* hydroxylated monoclinic HfO2(-111), with 2.3 terminal OH and 2.3 bridging OH per nm², surface Hf atom (bonded to 7 O; 1.8 Å below the adsorbate-free surface's top heavy atom) beside reacted SiMe3(OMe) (split into C3H9Si (on O) and CH3O (on Hf)), coverage 0.76 per nm²: PBEsol ΔSCF on r2SCAN+rVV10 geometries (remark: its lab check passed, but had no case like this; its calibration, in a metal, may not carry over; other products may be lower; less sure for a transition metal in a compound) Hf 4f7/2 binding energy (referenced to the vacuum level of the adsorbate-free surface, calibrated to one measured line) 21.13 eV
* non-crystalline SiO2 carrying 4.1 OH per nm² of surface, Hf atom (in a molecule with no bond to the surface; bonded to O and 11 C) of intact adsorbed Hf(MeCp)2Me(OMe), 0.69 nm⁻² coverage: r2SCAN ΔSCF on r2SCAN+rVV10 geometries (remark: its lab check passed, but had no case like this; one small patch, and a learned potential made the glass; the surface is metastable, as it has a lower form; its calibration, in a metal, may not carry over; less sure for a transition metal in a compound) Hf 4f7/2 binding energy (referenced to the vacuum level of the adsorbate-free surface, calibrated to one measured line) 21.31 eV